Compound  Symmetry  Case  Method  Remark  Result
Hf3Se4Te2  C2/m  neutral Hf vacancy (next to 3 Se and 3 Te), 27-atom cell  rVV10  -  density of states within about 0.4 eV of the Fermi energy 0.112 states/eV per atom
ordered Sn0.5Ge0.5In2Se4  R3m, no. 160  neutral Sn_In center (6-fold site), 28-atom cell  r2SCAN-L  -  density of states within about 0.4 eV of the Fermi energy 0.254 states/eV per atom
Co2CuAg4Al  P4mm  -  DFT-PBEsol  -  density of states within about 0.4 eV of the Fermi energy 0.775 states/eV per atom; maximum atom-resolved spin moment 1.721 μ_B
Sc4Ga3Ge  Pmm2, no. 25  neutral V_Sc center (next to 5 Ga and 2 Ge), 32-atom cell  DFT-r2SCAN  -  density of states within about 0.4 eV of the Fermi energy 0.656 states/eV per atom
NiCu3Al6  P3m1, no. 156  -  MS2  -  density of states within about 0.4 eV of the Fermi energy 0.246 states/eV per atom
Hf2Zr2O  P4/mmm, no. 123  neutral V_Hf center (14-fold site), 40-atom cell  r2SCAN+SOC  -  density of states within about 0.4 eV of the Fermi energy 0.773 states/eV per atom
CaPd12Sn3  P4/mmm, no. 123  Au_Pd center (site 2 of 5), 4.17% Au  DFT-PBEsol  -  density of states within about 0.4 eV of the Fermi energy 0.468 states/eV per atom
TaFe  Pm-3m, no. 221  vanadium-for-Ta substitution, 1 in 16  DFT-r2SCAN  doubtful  density of states within about 0.4 eV of the Fermi energy 0.705 states/eV per atom; electron spin polarization in an energy window around EF 47.40 %; net spin magnetization integrated over the cell 15.88 μ_B; maximum atom-resolved spin moment 1.702 μ_B
Y2Ni4ZnGe3  C222, no. 21  -  DFT-r2SCAN  -  density of states within about 0.4 eV of the Fermi energy 0.635 states/eV per atom
Au3Cu7  P-1  neutral Cu-on-Au antisite (next to 2 Au and 10 Cu), 30-atom cell  r2SCAN+SOC  -  density of states within about 0.4 eV of the Fermi energy 0.283 states/eV per atom
FeZnSn2O6  R3, no. 146  -  DFT (LDA)  -  density of states within about 0.4 eV of the Fermi energy 0.401 states/eV per atom; electron spin polarization in an energy window around EF -95.87 %; maximum atom-resolved spin moment 3.657 μ_B
Ir3PtCu4  C2/m, no. 12  Ag_Ir center (next to 8 Cu, 2 Ir and 2 Pt), 16.7% Ag  DFT-HSE06  -  density of states within about 0.4 eV of the Fermi energy 0.559 states/eV per atom